First-principles data

We ran LC-ωPBE on K2NaLiSe2 [#115] (fixed K2NaLiS2 cell) and found that its computed band gap is 8.78 eV. When Cs2PdF3Cl [#38] is calculated with DFT-PBEsol (remark: doubtful: two programs disagree under PBEsol), the hole mass (harmonic mean over directions) is 2.538 m_e.